{"compound": "fluorite-type Sn₂Pt", "system": "Ru_Sn defect, on 1 of 16 sublattice sites", "method": "hybrid DFT (HSE06)", "electronic DOS in a window of about ±0.4 eV centered on the Fermi energy [states/eV per atom]": 0.348}
{"compound": "monoclinic ScYLa₂", "space_group": "Cm, #8", "system": "V_La (q = 0) defect (site 2 of 2), 36 atoms/cell", "method": "DFT (PBEsol)", "electronic DOS in a window of about ±0.4 eV centered on the Fermi energy [states/eV per atom]": 1.489}
{"compound": "L12 TaCo3", "space_group": "Pm-3m", "system": "Sn substituting for Co, 1 in 24", "method": "MACE-MPA-0 (machine-learned potential)", "substitution energy [eV]": 1.77}
{"compound": "monoclinic SrGeN₂", "space_group": "P2₁/c, #14", "system": "Geᵢ (q = 0) defect, 32-atom supercell, referenced to the pure elements", "method": "hybrid DFT (HSE06)", "formation enthalpy [eV]": 4.28}
{"compound": "monoclinic Ti₃Pb₂BaO₉", "space_group": "Pm, #6", "system": "V_O (q = 0) defect (site 4 of 9), 30 atoms/cell", "method": "DFT (r2SCAN)", "remark": "doubtful: the moment doesn't fit the electron count, so bands are partly filled on this k-mesh", "net spin magnetic moment per cell [μB]": 0.663, "maximum atom-resolved spin moment [μB]": 0.113}
{"compound": "δ′-Ti2N", "space_group": "I41/amd", "system": "S substituting for N, 1 in 10", "method": "SCAN+rVV10", "remark": "doubtful: it includes the strain energy of another functional's geometry", "substitution energy [eV]": 2.72}
{"compound": "L12 AgPt₃", "space_group": "Pm-3m, #221", "system": "Mo_Pt defect, on 1 of 24 sublattice sites", "method": "r²SCAN+D3(BJ)+SOC", "remark": "doubtful: it includes the strain energy of another functional's geometry", "substitution energy [eV]": -0.24}
{"compound": "monoclinic Zn₃MgSeTe₃", "space_group": "Cm, #8", "method": "DFT (PBEsol)", "lattice constant a [Å]": 15.81, "unit-cell parameter b [Å]": 4.261, "c lattice constant [Å]": 7.402}
{"compound": "orthorhombic AlGa₃P₃Sb", "space_group": "Pmm2, #25", "system": "Ga_Sb (q = 0) defect, 32 atoms/cell", "method": "DFT (PBEsol)", "remark": "doubtful: the moment doesn't fit the electron count, so bands are partly filled on this k-mesh", "net spin magnetic moment per cell [μB]": 0.663, "maximum atom-resolved spin moment [μB]": 0.070}
{"compound": "tetragonal Ti₈Si", "space_group": "I4/mmm, #139", "method": "PET-OMat-S (machine-learned potential)", "shear modulus (VRH average) [GPa]": 35.16, "Young's modulus E in the Hill approximation [GPa]": 95.68, "elastic modulus C11 [GPa]": 167.6, "elastic modulus C12 [GPa]": 84.35, "elastic modulus C13 [GPa]": 90.92, "elastic modulus C33 [GPa]": 161.2}
{"compound": "cubic PdBi₂", "space_group": "Fm-3m, #225", "system": "V_Bi (q = 0) defect, 24 atoms/cell", "method": "optB88-vdW", "electronic DOS in a window of about ±0.4 eV centered on the Fermi energy [states/eV per atom]": 0.517}
{"compound": "tetragonal bismuth niobate (001)", "space_group": "I4₁/a, #88", "system": "8.4 Å thick layer", "method": "hybrid DFT (HSE06)", "ionization potential (IP) [eV]": 7.89}
{"compound": "monoclinic In₂Cu₂MgS₅ (010)", "space_group": "Cm, #8", "system": "7.9 Å thick layer", "method": "DFT (PBEsol)", "ionization potential (IP) [eV]": 5.09}
{"compound": "rhombohedral TiHf₂Te₆", "space_group": "R-3, #148", "method": "r²SCAN+D3(BJ)", "V/N [Å3/atom]": 29.6}
{"compound": "orthorhombic WTi₃", "space_group": "Cmcm, #63", "method": "hybrid DFT (HSE06)", "remark": "doubtful: it includes the strain energy of another functional's geometry", "E_form [eV per atom]": 0.11}
{"compound": "CaMnSb2", "space_group": "P4/nmm", "system": "(101) surface, 4.0 Å film", "method": "hybrid DFT (HSE06)", "remark": "not the ground state", "calculated E_gap [eV]": 0.00}
{"compound": "tetragonal InIr₄Se₈", "space_group": "I-4m2, #119", "system": "In_Se (q = 0) defect (3-fold site), 26-atom supercell, referenced to the pure elements", "method": "DFT (r2SCAN)", "formation enthalpy [eV]": 1.09}
{"compound": "Y2Cu2Ga", "space_group": "C2/m", "system": "neutral Y interstitial, 35-atom cell, from the pure elements", "method": "DFT (PBEsol)", "formation enthalpy [eV]": 2.89}
{"compound": "monoclinic MoW₃S₅Te₃", "space_group": "Pm, #6", "system": "V_Te (q = 0) defect (site 2 of 3), 24-atom supercell, referenced to the pure elements", "method": "DFT (LDA)", "remark": "doubtful: it includes the strain energy of another functional's geometry", "formation enthalpy [eV]": 2.52}
{"compound": "tetragonal Al₅Ni₃PtRu (110)", "space_group": "P4mm, #99", "system": "4.2 Å thick layer", "method": "DFT (PBEsol)", "specific surface energy [J/m^2]": 1.91}
{"compound": "SrIrCoO6", "space_group": "P312", "system": "(11-20) surface, 10.1 Å film", "method": "DFT (LDA)", "electronic DOS in a window of about ±0.2 eV centered on the Fermi energy [states/eV per atom]": 0.545, "spin polarization near EF [%]": -6.70, "maximum atom-resolved spin moment [μB]": 1.679}
{"compound": "rhombohedral cadmium cyanamide", "space_group": "R-3m, #166", "system": "Mo_Cd defect, on 1 of 8 sublattice sites", "method": "DFT (PBEsol)", "substitution energy [eV]": 1.64}
{"compound": "orthorhombic PtNa₂Te₂ (010)", "space_group": "Cmc2₁, #36", "system": "11.4 Å thick layer", "method": "hybrid DFT (HSE06)", "electron affinity (EA) [eV]": 3.66}
{"compound": "TaTiSi3C5", "space_group": "Cm", "method": "DFT (PBEsol)", "electronic DOS in a window of about ±0.4 eV centered on the Fermi energy [states/eV per atom]": 0.225, "Ti₂Si₃C₅–Ta₂Si₃C₅ mixing energy (Cm endmembers as reference) [meV atom⁻¹]": -10.84}